First-principles data

- c-[CH(O)CH2CH2CHCHCH]* + O* → c-[CCH(O)CH2CH2CHCH]* + OH* on Ru(10-11): optB88-vdW//rev-vdW-DF2 (remark: the same calculation in rev-vdW-DF2 missed its lab check) barrier height from the separately adsorbed reactants 1.29 eV
- titanium trialuminide (Al3Ti) [I4/mmm, No. 139], Ti lattice sites left vacant at random, D0₂₂ structure, 3.1 defects per 100 lattice sites, i.e. 12% of the Ti sublattice: DFT (PBEsol) RMS atomic displacement from lattice sites 0.06 angstrom, largest principal strain against the perfect crystal at equal volume (in any cell, uncertain by up to 2 points) 0.4 %
- gas-phase dissociative electron attachment e⁻ + Pt(PMe3) → Pt⁻ + PMe3: PBE0-D3(BJ)//ωB97X-D3(BJ) (remark: not checked against measurements; includes a large, rough spin-orbit shift) 0 K thermochemical threshold energy 1.30 eV
- α-quartz silicon(IV) oxide [P3_221, No. 154], C substitutional on O, charge state -2: r2SCAN meta-GGA (remark: such values missed their lab check; the frozen core may make Si's shifts 10 to 20% too large) Si 2p XPS binding energy shift from the pristine host (initial-state approximation, one atom 0.2 Å away from the defect center) -2.63 eV, Si 2p XPS binding energy shift from the pristine host (initial-state approximation, one atom 2.8 Å away from the defect center) -1.77 eV, initial-state Si 2p core-level binding-energy shift relative to the perfect crystal (single atom 2.9 Å from the defect center, lower value of the 2 inequivalent sites at that distance) -2.50 eV, initial-state Si 2p core-level binding energy shift relative to the pristine crystal for an atom 2.9 Å from the defect center (higher value of 2 inequivalent site types at that distance) -2.40 eV, Si 2p XPS binding energy shift from the pristine host (initial-state approximation, one atom 4.5 Å away from the defect center) -3.20 eV
- the reaction CHCHC* → CHC* + CH* on Mo(110): RPBE//rev-vdW-DF2 (remark: not checked against measurements) reaction energy for separately adsorbed reactants and products -0.94 eV
- the hcp Ru(0001) / Sc-terminated CrB-type ScSi(010) junction, listed from the bottom up, matched at 9:4 surface cells, strained by up to 2.1%, close-packed rows parallel: r2SCAN meta-GGA (remark: this method missed its lab check; an idealized interface; a lower structure may exist) interfacial work of adhesion, ScSi overlayer on Ru 3.08 J/m2
- bare Si(100), with buckled dimers (p(2×2)), Cl atom (bonded to Zr, and to Si of the surface; one of 2 alike) of intact adsorbed ZrCl4, coverage 0.85 per nm²: HSE06 ΔSCF on r²SCAN+rVV10 geometries (remark: not checked against measurements; partly dissociated, with a bond stretched by over 18%; at best metastable, as a reacted form is lower) Cl 2p3/2 binding energy shift relative to Cl bonded to Zr in gas-phase ZrCl4 -1.26 eV
- Ge(001)-2x1:Cl, reaction SiH3(g) + Cl* → SiH3Cl(g) (abstraction by a radical) at a surface Ge atom, in-plane supercell area 2.56 nm²: rev-vdW-DF2//r²SCAN+rVV10 (remark: r2SCAN+rVV10 missed its lab check on barriers; no saddle was found; the barrier from the intact adsorbed state is unknown) overall kinetic barrier for reaction and desorption (largest cumulative climb between any state and a later one) 0.30 eV
- wurtzite gallium mononitride, N vacancy defect, spin state with total moment 0 μB for defect charge +1 and 1 μB for defect charge 0: HSE06 hybrid DFT (remark: such values missed their lab check) lattice relaxation energy in charge state +1, starting from the relaxed structure of charge state 0 0.79 eV, S (q = +1, from the q = 0 geometry) 27, effective vibrational quantum ħΩ at charge +1 along the generalized coordinate Q between charge states +1 and 0 25 meV, effective vibrational quantum ħΩ at charge 0 along the generalized coordinate Q between charge states +1 and 0 25 meV, photoluminescence linewidth at 0 K for recombination of a valence-band hole with the defect in charge state 0 0.41 eV
- scandium trialuminide (Al3Sc) [Pm-3m, No. 221], vacancy-mediated migration of Ti, substitutional on the Al site, paired with V_Al: optB86b-vdW on r²SCAN geometries (remark: not checked against measurements; an upper bound; activation energies built on it missed their lab check) migration barrier in all three dimensions 1.12 eV, highest saddle-point energy for solute jumps, relative to the most stable solute–vacancy pair 0.88 eV
- (001)-oriented polar orthorhombic ZrO2 film (space group Pca2_1) between two short-circuited RhAl(110) electrodes, 8-cation-plane slab, RhAl of CsCl type strained in plane to fit the ferroelectric, abrupt interfaces, no domain walls, P taken relative to the cubic CaF2-type phase, planes counted from the interface where P points into the film: r²SCAN+rVV10 (remark: not checked against measurements) mean Bader charge per cation in cation plane 1 2.56 e, mean Bader charge per cation in cation plane 2 2.68 e, mean Bader charge per cation in cation plane 3 2.68 e, mean Bader charge per cation in cation plane 4 2.68 e, mean Bader charge per cation in cation plane 5 2.68 e, mean Bader charge per cation in cation plane 6 2.68 e
- otherwise clean (110)-oriented InP surface, reaction H* → H(g) (desorption of a radical) at a surface In atom, with a bare neighbouring P atom, 1.47 nm² surface cell: rev-vdW-DF2//r²SCAN+rVV10 (remark: not checked against measurements) desorption energy (E_des) 1.40 eV
- reaction Ti(CH3CH(CH3)O)2(NH2)* + H* → Ti(CH3CH(CH3)O)(NH2)* + CH3CH(CH3)OH* on N/Ti-terminated TiN(100): harmonic transition-state theory on optB88-vdW//rev-vdW-DF2 (remark: the same calculation in rev-vdW-DF2 missed its lab check on barriers; the saddle is only one stage's, and another may be higher; DFT didn't follow the whole path) common logarithm of the rate constant of the forward reaction in s⁻¹ per site, at 200 °C and unit coverages -4.8, common logarithm of the rate constant of the forward reaction in s⁻¹ per site, at 300 °C and unit coverages -1.6, common logarithm of the rate constant of the forward reaction in s⁻¹ per site, at 400 °C and unit coverages 0.6, log10 k_b (s⁻¹ per site, unit coverages) at 300 °C 10.1
- 4H-carborundum [P6_3mc, No. 186], Sb substitutional on C, 4H polytype, C(h) site, neutral charge state, 1 unpaired electron, defect concentration 1×10²⁰ cm⁻³: r²SCAN + T-matrix and Boltzmann transport (remark: this method missed its lab check; leaves out scattering by the defect's spin or reorientation) κ_L (⊥ c, 300 K) 151 W/m·K, κ_L ∥ c at room temperature 134 W/m·K
- alpha-trisilicon tetranitride [P31c, No. 159], Gd substitutional on Si, Wyckoff position 6c, coordinated by 4 N at an average distance of 1.74 Å: r²SCAN with HSE06 band edges (remark: this method missed its lab check) highest stable charge q 1 e, lowest value of q among the stable charge states -1 e
- tetraberyllium boride (Be4B) [P4/nmm, No. 129], r2SCAN-optimized geometry: r2SCAN meta-GGA ⟨v_F⟩ 12.4 ×10⁵ m/s
- monoclinic hafnium(IV) oxide, Si-Li pair (Si_{Hf}–Li_{i}), charge -1, C1 symmetry, local vibrational mode: the only one, mainly a stretch of O-Si: RPBE at r²SCAN's lattice (remark: its lab check passed, but had no case like this; may lie within the host's longitudinal optical band) ω_harm 822 1/cm
- Mn(CO)5Br in the solid state, molecular crystal, space group Pnma, Z = 4: r²SCAN-D4//rev-vdW-DF2 (remark: the same calculation in rev-vdW-DF2 missed its lab check on differences between like compounds) sublimation energy at 0 K without ZPE 82.7 kJ/mol, latent heat of sublimation at 298 K 77.9 kJ/mol, D4 dispersion correction to the static sublimation energy 43.6 kJ/mol
- SiBr2I2_ads → SiBr2I_ads + I_ads on silicon-terminated TiSi2(111) with the C54 structure: harmonic transition-state theory on RPBE//rev-vdW-DF2 log10 k_b (s⁻¹ per site, unit coverages) at 300 °C 1.4, log10 of the probability of reaction per surface impingement from the gas at 300 °C -10.9
- ionizing collision of an electron with a free SBr2 molecule producing SBr + Br⁺ + 2e: ωB97M-V//ωB97X-D3(BJ) (remark: not checked against measurements) 0 K thermochemical threshold energy 13.73 eV
- gas-phase protolysis Ir(MeCp)(chd) + HCOOH → Ir(HCOO)(chd) + MeCpH, MeCpH: 1-methylcyclopentadiene, chd: 1,3-cyclohexadiene: r²SCAN-D4//ωB97X-D3(BJ) (remark: the same calculation in ωB97M-V missed its lab check on activation energies; the saddle lies below the separated products) activation enthalpy ΔH‡ at 298 K for the singlet pathway from isolated reactants 96.7 kJ/mol
- AlNTi2 [P6_3/mmc, No. 194], glide on (01-10) with slip vector 1/3[2-1-10], d = 0.86 Å between the atomic planes on either side of the cut: PBEsol on r²SCAN geometries (remark: not checked against measurements) unstable stacking fault energy γ_usf with relaxation only normal to the slip plane 3100 mJ/m²
- amorphous Al2O3 with an amorphous HfO2 overlayer, O atom (bonded to 2 Al at 1.85 to 1.91 Å and 2 Hf at 2.16 to 2.24 Å; 0.2 Å into the amorphous HfO2 from the interface) in a stack: HSE06 hybrid DFT (remark: one small model of the interface) ground-state IAO charge of O -0.83 e
- cyclo[CH(Si)CHCHCHCH] adsorbed on Si/Ti-terminated Ti5Si3(0001): rev-vdW-DF2 (remark: the program warned about an electronic state; some starts fell apart, so it may be short-lived) net Bader charge of the adsorbate -1.07 e, ΔΦ_ads at an area of 1.44 nm² per adsorbate -0.40 eV, highest harmonic wavenumber of the adsorbate 3101 1/cm